DFT results

Ca1 Pd2 Zr2 (I4/mmm) / DFT-HSE06 / calculated band gap 0.00 eV